Calculated properties

At the DFT-PBEsol level, Si11C (Pm) shows a density of states within about 0.4 eV of the Fermi level of 0.072 states/eV per atom.

According to HSE06@PBE, BaAl2ZrO6 (P21/m) (under an applied pressure of 3 GPa) has a computed band gap of 4.05 eV.

According to DFT-PBE, LuGaO3 (C2/m) (remark: doubtful) has a hole mass (harmonic mean over directions) of 1.429 m_e.

According to GFN1-xTB (tight binding), laitakarite (Bi4Se3) (R-3m) (+1.6% biaxial strain in the (0001) plane) has an energy relative to the unstrained cell of 2.995 meV/atom and a mean in-plane stress, positive in tension of 1.103 GPa.

According to DFT-PBE, rutile ferrous fluoride (shear strain of +2.25% between the [110] and [001] directions) has a lowest optical phonon at the zone centre (negative if imaginary) of 81.64 cm⁻¹.

At the PBE0@PBE level, ordered Ge0.5Si0.5O2 (Cmmm) (-1.5% (001) biaxial strain) shows a computed smallest direct gap of 6.046 eV.

According to PBE+U, Sr3InMnO6 (C2/c) has a formation energy of -2.64 eV per atom.

At the DFT-r2SCAN level, CdHgZn2S4 (P3m1) (-3% equibiaxial strain in (0001), other strain components zero) shows a hole mass (harmonic mean over directions) of 0.387 m_e.